Calculated properties

hybrid DFT (HSE06) gives LuOCl (lutetium oxychloride) (Pmmn, #59) a calculated band gap of 6.66 eV.